interstitial Ni atom in fluorinated silicate glass (SiOF) containing 7% F, charge q = +1, average of all cells / DD-PBE0 on r²SCAN geometries (remark: not checked against measurements; the glass is a bond-switching model) / energy barrier to migrate 10 Å from the most stable site 0.63 eV
an extra Co atom in amorphous silicon oxycarbide with 9% C and no H, charge 0, mean over cells / PBEsol on r²SCAN geometries (remark: not checked against measurements; the glass is a bond-switching model; an electronic state is unsure) / energy barrier to migrate 10 Å from the most stable site 2.36 eV
nickel interstitial in amorphous AlN, charge q = +1, average of all cells / HSE06 on r²SCAN geometries (remark: not checked against measurements; a learned potential made the glass; a lower path may be missing) / energy barrier to migrate 10 Å from the most stable site 2.55 eV
cobalt interstitial in amorphous TiSi₂O₆, charge q = +2, average of all cells / r2SCAN (remark: not checked against measurements; a learned potential made the glass) / energy barrier to migrate 10 Å from the most stable site 1.47 eV
interstitial Sb in amorphous SiBCN containing 8% H, charge q = 0, average of all cells / DD-PBE0 on r²SCAN geometries (remark: not checked against measurements; the glass is a bond-switching model; charge or spin leaves the guest in some cells; the guest binds to a flaw of the glass in some cells; may be too low, as a lower state was found) / energy barrier to migrate 10 Å from the most stable site 2.56 eV
indium interstitial in amorphous In₂O₃, charge q = +3, average of all cells / r²SCAN+rVV10 on r²SCAN geometries (remark: not checked against measurements; a learned potential made the glass; may be too low, as a lower state was found) / energy barrier to migrate 10 Å from the most stable site 1.98 eV
an extra Co atom in amorphous La2Hf2O7, charge 0, mean over cells / DD-PBE0 on r²SCAN geometries (remark: not checked against measurements; a learned potential made the glass) / energy barrier to migrate 10 Å from the most stable site 1.55 eV
iridium interstitial in amorphous ZrO₂, charge q = 0, average of all cells / PBEsol on r²SCAN geometries (remark: not checked against measurements; a learned potential made the glass; a lower path may be missing) / energy barrier to migrate 10 Å from the most stable site 2.34 eV
single La interstitial in bond-switching amorphous SiO₂ of ordinary density, charge q = +1, average of all cells / r²SCAN+rVV10 on r²SCAN geometries (remark: not checked against measurements; the glass is a bond-switching model; a lower path may be missing) / energy barrier to migrate 10 Å from the most stable site 2.50 eV
platinum interstitial in amorphous Si₃N₄, charge q = 0, average of all cells / PBEsol on r²SCAN geometries (remark: not checked against measurements; a learned potential made the glass; the guest binds to a flaw of the glass in some cells; a lower path may be missing; the glass settles at the lowest site, which raises the barrier) / energy barrier to migrate 10 Å from the most stable site 3.57 eV
extra Ni atom in OSG (SiCOH) in which one quarter of the bridges are CH₂, charge q = 0, average of all cells / DD-PBE0 on r²SCAN geometries (remark: not checked against measurements; the glass is a bond-switching model) / energy barrier to migrate 10 Å from the most stable site 1.55 eV
interstitial Sr impurity in a-Si:H with hydrogen concentration of 10 at.%, charge q = +2, average of all cells / DD-PBE0 on r²SCAN geometries (remark: not checked against measurements; a learned potential made the glass; a lower path may be missing; a saddle is unconfirmed) / energy barrier to migrate 10 Å from the most stable site 2.96 eV
iridium interstitial in amorphous SnO₂, charge q = -1, average of all cells / r2SCAN (remark: not checked against measurements; a learned potential made the glass; charge or spin leaves the guest in some cells; a saddle is unconfirmed; a lower path may be missing) / energy barrier to migrate 10 Å from the most stable site 3.91 eV
rhodium interstitial in amorphous MgSiO₃, charge q = 0, average of all cells / r2SCAN (remark: not checked against measurements; a learned potential made the glass) / energy barrier to migrate 10 Å from the most stable site 1.83 eV
an extra Cr atom in hydrogenated amorphous silicon carbonitride (SiCN:H) with 39% H, charge 0, mean over cells / HSE06 on r²SCAN geometries (remark: not checked against measurements; the glass is a bond-switching model; a lower path may be missing; a saddle is unconfirmed) / energy barrier to migrate 10 Å from the most stable site 2.60 eV
one Co atom inserted into a silicon-rich a-SiN:H network containing 13% hydrogen, charge q = 0, average of all cells / HSE06 on r²SCAN geometries (remark: not checked against measurements; the glass is a bond-switching model; charge or spin leaves the guest in some cells; an electronic state is unsure; a lower path may be missing) / energy barrier to migrate 10 Å from the most stable site 2.42 eV